{"compound": "YInN2", "space_group": "Imm2", "method": "DFT-PBE", "relative energy E_rel (reference: P4/nmm ordering) [meV per atom]": 23.78}